Simulation summary

At the r2SCAN+rVV10 level, one H2O molecule in organosilicate glass (SiCOH) with one methyl group to each Si (modelled as Si22C22O33H66) (remark: not checked against measurements; the glass is a bond-switching model; in some cells a lower path may be missing) shows a barrier to permeation (highest point of the easiest path through the glass, relative to the free gas, median over 5 cells) of -0.14 eV, a barrier to permeation with zero-point energy (highest point of the easiest path through the glass, relative to the free gas, median over 5 cells) of -0.07 eV, a barrier to diffusion (highest point of the easiest path through the glass, relative to the lowest site, median over 5 cells) of 0.42 eV and a barrier to diffusion with zero-point energy (highest point of the easiest path through the glass, relative to the lowest site, median over 5 cells) of 0.42 eV.

According to LAK on r2SCAN geometries, an O atom (bonded to 1 In, 1 Ga and 1 Zn; 3.63 Å from the defect) at interstitial H (charge -1; as a hydroxyl; nearest metals Ga at 2.5 Å, Zn at 2.5 Å, In at 2.6 Å, In at 2.6 Å and Zn at 3.3 Å) in a-InGaZnO₄ cooled at a rate of 3 × 10¹² K/s (remark: such values missed their lab check; a learned potential made the glass; it may ionize in a larger cell; metals trap two of the electrons, and in HSE06 such forms are almost never as stable as charge +1) has a quadrupole coupling C_Q of ¹⁷O of 4.65 MHz.

According to PBEsol, tetragonal (P42/nmc) HfO2 with C on 6.25% of the cation sites (stress-free, one quasi-random Hf30C2O64 cell) (remark: the same calculation in r2SCAN+rVV10 missed its lab check; the tetragonal cell is distorted, and is tetragonal only on average) has an energy relative to the polar Pca21 phase of 26.1 meV per formula unit.

At the r2SCAN+rVV10 level, the reaction Br(g) → Br(surface) on Br-covered Al(111) at a coverage of 7.3 Br atoms/nm², starting from the clean surface (simulation cell with a 0.83 nm² cross-section parallel to the surface) (remark: this method missed its lab check; a rebuilt layer, which a real surface needn't reach) shows a mean reaction energy (from zero up to this coverage) of -3.07 eV.

At the harmonic transition-state theory on r2SCAN+rVV10//rev-vdW-DF2 level, the reaction Ni(CH2CHCH2)(Cp)* → Ni(CH2CHCH2)* + (Cp)* on Si-terminated NiSi2(111) (remark: the same calculation in rev-vdW-DF2 missed its lab check on barriers; DFT didn't follow the whole path) shows a log10 of the forward rate constant in s⁻¹ (200 °C) of 7.0, a log10 of the forward rate constant in s⁻¹ (300 °C) of 8.1, a log10 of the forward rate constant in s⁻¹ (400 °C) of 8.8, a log10 of the backward rate constant in s⁻¹ (300 °C, per site at unit coverages) of -3.7 and a log10 of the reaction probability per collision from the gas (300 °C) of 0.0.

According to HISS, an O vacancy with added 2 H near the interface of amorphous Al2O3 on amorphous InGa3Zn2O8 (0.7 Å into the amorphous Al2O3 from interface 1) (remark: one site in one model; a lower structure may be missing; includes a wider rearrangement of the stack; not checked against measurements) has a binding energy (positive if bound) relative to 2 free H atoms (charge +2 before and after) of 4.31 eV.

According to rev-vdW-DF2//r2SCAN+rVV10, the reaction Hf(NMe2)4 → Hf(NMe2)3* + NMe2* (Hf(NMe2)4 = tetrakis(dimethylamido)hafnium) at a full inhibitor layer of butylphosphonic acid (bound by BuPO3H2 → PC4H10O3* + H*; 3.8 per nm²) on pristine C54-TiSi₂(001) (cell footprint 1.57 nm²) (remark: not checked against measurements; other bonds change too; the slab has a lower form) has a reaction energy (from the separated reactants to the adsorbed products) of -0.99 eV.

According to r2SCAN+rVV10, the etch step *WO + *O → WO2(g) (the W is an adatom, and takes O from the terrace) on W(110) whose terrace holds 8.0 O atoms per nm² (simulation cell with a 1.13 nm² cross-section parallel to the surface) has a W-O distance at the transition state (a bond that the reaction forms) of 2.94 Å, a W-O distance at the transition state (a bond that the reaction breaks, shorter of two) of 2.01 Å, a W-O distance at the transition state (a bond that the reaction breaks, longer of two) of 2.12 Å and a lower bound on the transition state's imaginary frequency of 41 cm-1.